When PdSe2(001)/MoSe2(0001) is calculated with r2SCAN+rVV10, the work of separation is 0.351 J/m², the shortest distance across is 3.37 Å and the interface dipole is -0.00490 eV.
When a film of WTe2(001) on cubic CdSe(110) is calculated with r2SCAN+rVV10 with HSE06 band edges (remark: this method failed a lab check: a barrier's change between two metals on one substrate), the electron barrier is 0.113 eV and the hole barrier is 1.28 eV.
We ran r2SCAN+rVV10 on Ta(110)/trigonal GeO2(10-10) and found that its shortest distance across is 2.10 Å and its interface dipole is -0.519 eV.
We ran r2SCAN+rVV10 on CuZn(110) on Al2O3(11−20) (corundum structure) (remark: this method failed a lab check: a work of adhesion's change between two substrates) and found that its work of separation is 1.00 J/m², its work of adhesion (at most twice the metal's surface energy) is 1.00 J/m² and its contact angle is 112 degrees.